compound  space group  theory  L* value  colour parameter a*  color parameter b*  CIE 1976 a,b chroma
Ba1 Mg2 Zn2  #139  r²SCAN  86  -2  3  4